First-principles data

At the r²SCAN+rVV10 level, K2CePaSe4 (P2/m) shows a closest Pa–Se contact distance of 2.94 angstrom, a closest Ce–Se contact distance of 2.99 angstrom and a closest K–Se contact distance of 3.27 angstrom.

According to r²SCAN+rVV10, LaIn₃Te₄ (R-3m, rhombohedral) has a closest In–Te contact distance of 3.09 angstrom and a closest La–Te contact distance of 3.22 angstrom.

At the r²SCAN level, NbWPt₁₄ (P4/mmm, tetragonal) shows a nearest-neighbour Pt–Pt distance of 2.74 angstrom, a closest W–Pt contact distance of 2.74 angstrom and a closest Nb–Pt contact distance of 2.75 angstrom.

At the r²SCAN level, SrLa₂Mg₉ (R-3m, rhombohedral) shows a nearest-neighbour Mg–Mg distance of 3.08 angstrom, a closest Sr–Mg contact distance of 3.59 angstrom and a closest La–Mg contact distance of 3.60 angstrom.